Computed values

At the r2SCAN+SOC level, Sc₄Ba₃O₉ [R-3m, No. 166] shows a valence spin splitting of 0.00 meV, a valence spin splitting coefficient α of 0.00 eV Å, a conduction spin splitting of 0.00 meV and a conduction spin splitting coefficient α of 0.00 eV Å.
According to r2SCAN+SOC, PbTlF₃ [R3c, No. 161] has a valence spin splitting of 17 meV, a valence spin splitting coefficient α of 0.20 eV Å, a conduction spin splitting of 170 meV and a conduction spin splitting coefficient α of 0.93 eV Å.
According to r2SCAN+SOC, MgAcGeCl [R-3m, No. 166] has a valence spin splitting of 0.00 meV, a valence spin splitting coefficient α of 0.00 eV Å, a conduction spin splitting of 0.00 meV and a conduction spin splitting coefficient α of 0.00 eV Å.
According to r2SCAN+SOC, pyrite-type MgTe₂ [Pa-3, No. 205] has a valence spin splitting of 0.00 meV, a valence spin splitting coefficient α of 0.00 eV Å, a conduction spin splitting of 0.00 meV and a conduction spin splitting coefficient α of 0.00 eV Å.
According to r2SCAN+SOC, HgGeS [P3m1, No. 156] has a valence spin splitting of 9 meV, a conduction spin splitting of 1 meV and a conduction spin splitting coefficient α of 0.28 eV Å.
At the r2SCAN+SOC level, MnAgO₄ [P2₁/c, No. 14] shows a valence spin splitting of 0.00 meV, a valence spin splitting coefficient α of 0.00 eV Å, a conduction spin splitting of 0.00 meV and a conduction spin splitting coefficient α of 0.00 eV Å.
According to r2SCAN+SOC, WMo3Se4S4 [P3m1] has a valence spin splitting of 0.00 meV and a conduction spin splitting of 3 meV.
According to r2SCAN+SOC, C₆H₅O₂N [P-1, No. 2] has a valence spin splitting of 0.00 meV, a valence spin splitting coefficient α of 0.00 eV Å, a conduction spin splitting of 0.00 meV and a conduction spin splitting coefficient α of 0.00 eV Å.
At the r2SCAN+SOC level, Ga₅Y₃O₁₂ [Ia-3d, No. 230] shows a valence spin splitting of 0.00 meV, a valence spin splitting coefficient α of 0.00 eV Å, a conduction spin splitting of 0.00 meV and a conduction spin splitting coefficient α of 0.00 eV Å.
At the r2SCAN+SOC level, AgBF₄ [Pnma, No. 62] shows a valence spin splitting of 0.00 meV, a valence spin splitting coefficient α of 0.00 eV Å, a conduction spin splitting of 0.00 meV and a conduction spin splitting coefficient α of 0.00 eV Å.
At the r2SCAN+SOC level, NaRbGeF₆ [P312, No. 149] shows a valence spin splitting of 3 meV and a conduction spin splitting of 0.00 meV.
At the r2SCAN+SOC level, LaCsP₄O₁₂ [P2₁, No. 4] shows a valence spin splitting of 4 meV and a conduction spin splitting of 6 meV.